Computed values

Q: What does r2SCAN+U give for FeAlO3 (Pna21)?
A: The rigidity modulus is 91 GPa and the Young's modulus E is 237 GPa.

Q: What does DFT-r2SCAN give for ScAl₃O₆ (P1̄)?
A: The net spin moment is 0.00 Bohr magnetons per atom.

Q: What does DFT-r2SCAN give for CaCrO₃ (Pnma)?
A: The net spin moment is 0.00 Bohr magnetons per atom.

Task: estimate the DFT-r2SCAN result for Cu₃VO₆ (P1̄).
Answer: site magnetic moment (max.) 0.61 μB, net magnetization 0.00 T and min(E_non-FM) − EFM -11 meV per magnetic atom

Q: What does r2SCAN+U give for FeO3 (I222)?
A: The bulk modulus K is 95 GPa.

Task: estimate the r2SCAN+rVV10 result for BaZrSe₂S (Pnma).
Answer: bulk modulus K 55 GPa

Task: estimate the r2SCAN+U+rVV10 result for Y₂BiNiO₆ (P1̄).
Answer: E_f -2.49 eV atom⁻¹

Task: estimate the DFT-r2SCAN result for CoNi₂B₃ (Cmcm).
Answer: crystallographic density Dx 7.40 g/cm3, formation energy with respect to competing phases 6 meV atom⁻¹, E_coh per atom 5.69 eV atom⁻¹ and density of states at the Fermi energy 0.33 per eV per atom

Task: estimate the r2SCAN+U+rVV10 result for Ni₂ZrRuCl₁₂ (P2/c).
Answer: V/N 23.3 Å^3/atom

Q: What does r2SCAN+rVV10 give for Mg₂Sc₂Te₅ (C2/c)?
A: The V/N is 28.1 Å^3/atom.

Task: estimate the DFT-HSE06 result for Ba₈Mn₈O₂₁ (C2).
Answer: calculated minimum direct band gap 2.69 eV and calculated band gap with SOC 2.64 eV

Q: What does r2SCAN+rVV10 give for SnGeO (R3̄m)?
A: The crystallographic density Dx is 5.15 g/cm3, the formation energy with respect to competing phases is 359 meV atom⁻¹, the E_coh per atom is 4.08 eV atom⁻¹ and the density of states at the Fermi energy is 0.02 per eV per atom.

Q: What does r2SCAN+rVV10 give for Cs6InSb3 (P21/m)?
A: The V/N is 45.1 Å^3/atom.

Q: What does DFT-r2SCAN give for WMn₂B₂C (Cmmm)?
A: The V/N is 9.1 Å^3/atom.

Q: What does DFT-r2SCAN give for Pd₂SnF₁₂ (R3̄)?
A: The crystallographic density Dx is 4.43 g/cm3, the formation energy with respect to competing phases is 61 meV atom⁻¹ and the E_coh per atom is 3.16 eV atom⁻¹.

Q: What does r2SCAN+rVV10 give for CrMnAsF (Pmmn)?
A: The crystallographic density Dx is 5.81 g/cm3, the formation energy with respect to competing phases is 201 meV atom⁻¹, the E_coh per atom is 3.90 eV atom⁻¹ and the density of states at the Fermi energy is 0.29 per eV per atom.